Simulation summary

| compound | space group | system | method | mean separation of the defect's silicon atom from 4 neighbouring oxygen atoms [Å] |
|---|---|---|---|---|
| α-quartz GeO2 | P3121 | Si on Ge's site, charge 0, C2 symmetry | HSE06 at r²SCAN's lattice | 1.622 |